bare m-ZrO2(-111) surface, surface Zr atom (bonded to 7 O, and to O of the adsorbate; 1.5 Å below the adsorbate-free surface's top heavy atom) beside intact adsorbed O3, adsorbate coverage of 0.75 per nm²
functional: HSE06 ΔSCF on r²SCAN+rVV10 geometries
remark: its lab check passed, but had no case like this; less sure for a transition metal in a compound
zirconium 3d5/2 core-electron binding energy shift (ΔCEBE) from the same level in the substrate: 0.04 eV

reaction Pt(MeCp)(CH3)3* + O* → Pt(MeCp)(CH2)(CH3)2* + OH* on Pt(111)
functional: harmonic transition-state theory on rev-vdW-DF2
remark: this method missed its lab check on barriers; an adsorbate's ring lies on the surface, and has nearly left its metal
log10 of the site-normalized backward rate constant in s⁻¹ at unit coverages, 300 °C: -10.0

hydroxylated Al2O3(0001) of the α phase, with 15.3 bridging OH groups per nm², reaction O-Ta(NMe2)4* + H2O → O-Ta(NMe2)3(OH)* + HNMe2 (co-reactant's ligand exchange; following O-H* + Ta(NMe2)5 → O-Ta(NMe2)4* + HNMe2; the grafted Ta is bonded to one O of the surface), cell area 1.37 nm²
functional: r²SCAN+rVV10
highest occupied level of the slab relative to the vacuum level before the reaction: -4.37 eV
lowest unoccupied orbital energy of the unreacted slab on the vacuum scale: -1.15 eV
Δμ⊥ per cell (TS minus unreacted surface, positive toward vacuum): -0.28 e Å

Ga-Zn-O in the amorphous phase (Ga:Zn at. ratio 2:1), O atom (neighbours Ga at 1.85 Å (which has 4 O), Ga at 1.93 Å (3 O), Zn at 2.08 Å (4 O); 3.7 Å from the defect) at an O vacancy holding one H (charge -1; as H on metal; the missing O was bonded to 2 Ga and 1 Zn; nearest metals Ga at 1.8 Å, Ga at 1.9 Å, Ga at 3.1 Å, Ga at 3.1 Å and Zn at 3.3 Å)
functional: r2SCAN
remark: not checked against measurements; a learned potential made the glass; metals trap two of the electrons; without the cell's charged background, about 0.2 eV higher per unit of positive charge; with the core hole its sign may differ
initial-state ΔBE(O 1s) vs. the O mean in the defect-free film: 0.18 eV
ΔEB(O 1s, initial state) with respect to the same site in the defect-free cell: 0.83 eV

Ti diffusion along the coincidence interface of Cu(111) with β-Si3N4(0001), matched at 9:1 surface cells, rotated by 0°, Si3N4 strained by -0.3% and -0.3%
functional: PBEsol
remark: the same calculation in r2SCAN missed its lab check; an idealized interface; may depend on the cell's width
activation energy for migration of the Ti interstitial or interstitialcy along [-101]: 1.61 eV
activation energy for migration of the Ti interstitial or interstitialcy along [1-21]: 1.61 eV

MgO in Fm-3m, Sc on Mg's site next to interstitial H, charge 0, C3v symmetry, local vibrational mode: the highest of 2
functional: r2SCAN
change in harmonic wavenumber upon deuteration at the defect's H site: -557.1 cm-1
harmonic H/D frequency ratio with the defect's H replaced by D: 1.398

amorphous Ga2O3, Ga atom (neighbours O at 1.81, 1.85, 1.91 and 1.92 Å; nearest metal Ga at 2.91 Å; 3.85 Å from the defect) at an O vacancy (charge +2; the missing O was bonded to 3 Ga; nearest metals Ga at 1.9 Å, Ga at 2.4 Å, Ga at 2.7 Å, Ga at 3.0 Å and Ga at 3.2 Å)
functional: r²SCAN ΔSCF
remark: not checked against measurements; a learned potential made the glass; without the cell's charged background, about 0.2 eV higher per unit of positive charge
Ga 2p BE shift vs. mean Ga BE of the defect-free film: 0.17 eV

wurtzite GaN in P63mc, Be_Ga-Li_i associate, ground-state structure at each charge state q
functional: DD-r²SCAN
remark: not checked against measurements
relaxation volume in charge state 0: -2.9 Å3
slope of the defect formation energy versus biaxial strain in the (001) plane (tensile positive) for charge state 0: 59 meV/%
strain derivative of the defect formation energy for uniaxial stress along [100] (tensile strain positive), charge state 0, minimum over defect orientations: 19 meV/%
highest slope of formation energy vs. tensile strain among defect orientations, uniaxial stress along [100], charge 0: 21 meV/%

solid Ag3(C5ClF6N2)3 (C5ClF6N2 has SMILES FC(F)(F)c1n[n-]c(C(F)(F)F)c1Cl), molecular crystal, space group Pbca, 8 formula units per primitive cell, an ordered model of a disordered crystal
functional: rev-vdW-DF2
D_calc: 2.715 g/cm³
shortest of the three unit-cell edge lengths: 13.843 angstrom
second-largest lattice constant: 15.330 angstrom
longest unit-cell edge: 23.892 angstrom

C dangling bond (backed by three Si) with added OH near the interface of Al2O3 on 4H-SiC(0001), 4H-SiC(000-1) C-face/Al2O3, interface no. 2, 1.0 Å on the semiconductor side
functional: HISS
remark: one site in one model; the site was built around H, so may be tight; a lower structure may be missing; includes a wider rearrangement of the stack; involves a charge that breaks a bond of the interface's own; its depth differs with its charge; not checked against measurements
passivation reaction energy (negative if exothermic) exchanging atoms with O2 molecules and H2 molecules (Fermi level at mid-gap of 4H-SiC): -4.20 eV
energy of passivation by H2O with release of 1/2 H2 (exothermic if negative), Fermi level at mid-gap of 4H-SiC: -1.44 eV

GeSe in the amorphous state, reaction Ge-Se + NH3 → Ge-NH2 + H-Se of one molecule with one Ge-Se bond, attack on Ge bonded to 2 Se and 2 Ge at one representative 2.4 Å bond, leaving Se bonded to 2 Ge, 96° bond angle at that Se
functional: r²SCAN+rVV10
remark: a learned potential made the glass; other bonds change too; the attacked bond doesn't fully break
ΔZPE of reaction (vs. free molecule + bare glass): -0.01 eV

β-N4Si3, Hf_Si-P_Si associate, charge 0, spin 1/2, about C1 symmetry, nucleus: Hf with 5 N at 1.99 to 2.71 Å, part of the defect and with the most spin
functional: DD-PBE0 on HSE06 geometries
remark: hardly checked against measurements for such a metal; this charge is never the stable one; the orbital term is left out, and may be large; the isotropic part lacks core polarization
isotropic hyperfine coupling constant of ¹⁷⁷Hf: 54.0 MHz
axial part (A∥ − A_iso)/2 of the ¹⁷⁷Hf hyperfine tensor: 16.6 MHz

encounter complex of IrCl3 and Si2H6 en route to the oxidative-addition product Ir(SiH3)2Cl3 in the gas phase, S = 1
functional: ωB97X-D3(BJ)
entropy with respect to the infinitely separated reactants (298 K, 1 bar): -172.1 J/(mol K)
r(Ir–H) for the extra bond linking the two reactants: 1.72 angstrom
Mayer bond order (MBO) of the additional Ir–H bond linking the reactants: 0.42
Hirshfeld charge of the first reactant fragment: -0.31 e
α minus β electron population on the first reactant's atoms: 1.63

cubic GaP, Cr_Ga, defect charge -1, spin moment 4 μB, concentration 1·10²⁰ cm⁻³, neglecting scattering by free electrons and holes
functional: r²SCAN + T-matrix and Boltzmann transport
remark: this method missed its lab check on dopants that give free carriers; the defect's scattering is probably a little low; leaves out scattering by the defect's spin or reorientation; rough, as its electronic state depends on the k-points
average inverse phonon lifetime due to defects at 0.5 THz: 1.0 ns⁻¹
average inverse phonon lifetime due to defects at 1 THz: 76 ns⁻¹
average inverse phonon lifetime due to defects at 1.5 THz: 210 ns⁻¹
average inverse phonon lifetime due to defects at 2 THz: 140 ns⁻¹
average inverse phonon lifetime due to defects at 3 THz: 65 ns⁻¹

amorphous-phase Rh35Ta65, melt-and-quench method
functional: PBEsol
remark: a learned potential made the glass
typical spacing between each rhodium atom and the closest other rhodium atom: 2.70 angstrom
representative nearest-Ta distance for Rh atoms: 2.56 angstrom
typical spacing between each tantalum atom and the closest other tantalum atom: 2.75 angstrom

ZrO2:(La,H) in the polar Pca2₁ phase, 6.25% cation-site La and 3.12% anion-site H, fully relaxed, one Zr30La2O62H2 SQS, uniform switching through the tetragonal P4_2/nmc structure
functional: r2SCAN
remark: not checked against measurements
polarization switching barrier: 49.7 meV per formula unit
ΔE(reversed − initial), same dopant site occupancy: 34.9 meV per formula unit
switched charge density along c divided by two (Ps): 45.5 μC/cm²

atomic N coadsorbed with acetylacetonate on Rh(111) (acac preadsorbed at 1.9 per nm²), 1.57 nm² cell, acac: acetylacetonate
functional: rev-vdW-DF2
closest N(ads)–Rh(surf) contact: 1.90 angstrom

SiO2 on polar-face GaN, Si atom (bonded to 3 O at 1.58 to 1.60 Å and 1 F at 1.68 Å; bonded to the added F; 2.0 Å into the amorphous SiO2 from the interface at the Ga face (0001) of GaN) at an O vacancy with added F (charge 0; spin moment 1 μB; 1.0 Å into the amorphous SiO2 from the interface at the Ga face (0001) of GaN) in a stack
functional: PBEsol ΔSCF on HSE06 geometries
remark: atoms' shifts narrowly missed their lab check; one small model of the interface; the mean of any spin-split line; the frozen core made Si's shifts 12% too large in test molecules
defect-induced shift in the Si 2p binding energy of the same atom: 0.87 eV

SiCl2CH2CHCH2* → SiClCH2CHCH2* + Cl* on Co/Si-terminated CoSi2(110)
functional: optB88-vdW//rev-vdW-DF2
remark: not checked against measurements; the surface itself rearranges
surface reaction energy ΔE, each adsorbate in its own cell: 0.10 eV

reaction Mo((CH3)3CNH)((CH3)3CN)N* → Mo((CH3)3CN)N* + (CH3)3CNH* on Mo/N-terminated β-Mo2N(001)
functional: r²SCAN+rVV10//rev-vdW-DF2
remark: the same calculation in rev-vdW-DF2 missed its lab check
forward activation barrier from the adsorbed reactant: 1.06 eV

TiSi in Pnma, Sb migration by the vacancy mechanism, on Si's site, paired with a vacancy of Si, axes b < c < a
functional: optB86b-vdW on r²SCAN geometries
remark: not checked against measurements; activation energies built on it missed their lab check
migration energy along [010]: 3.81 eV
upper bound on the migration barrier for three-dimensional diffusion: 3.90 eV
highest saddle-point energy for solute jumps, relative to the most stable solute–vacancy pair: 0.47 eV

Sn on Zn's site near the interface of amorphous Al2O3 on ZnO(11-20), 2.3 Å into the ZnO from interface 1
functional: TASK
remark: one site in one model; the same calculation in HSE06 missed its lab check
thermodynamic charge transition level ε(+2/0) referenced to the ZnO valence band maximum: 1.82 eV

cubic AsB in F-43m, Na_B, charge state -2, Na relaxed off-center, resembling an interstitial–vacancy pair, free-carrier scattering neglected
functional: HSE06 (partly with r²SCAN force constants) + T-matrix and Boltzmann transport
remark: the same calculation in r2SCAN missed its lab check on dopants that give free carriers; from a small supercell, whose images affect the defect strongly; rough, as a distortion around the defect is nearly unstable
κ_lat(300 K) at a defect concentration of 1×10¹⁷ cm⁻³: 1560 W/m-K
300 K lattice thermal conductivity at a defect density of 1E18 cm-3: 1140 W/m-K
κph (T = 300 K, n_def = 1 × 10¹⁹ cm⁻³): 381 W/m-K
κph (T = 300 K, N_def = 1 × 10²⁰ cm⁻³): 96.9 W/m-K

α-cristobalite SiO2(101) with 4.9 single silanols per nm², reaction O-AlMe(OiPr)* + NH3 → O-AlMe(NH2)* + iPrOH (co-reactant's ligand exchange; following O-H* + AlMe2(OiPr) → O-AlMe(OiPr)* + CH4; the grafted Al is bonded to one O and one OH of the surface), 1.63 nm² cell
functional: rev-vdW-DF2//r²SCAN+rVV10
remark: not checked against measurements
overall reaction energy at the most favourable site found (isolated reactants → isolated products): 0.77 eV
net energy change for adsorption plus surface reaction, starting from separated reactants and excluding product desorption: -0.17 eV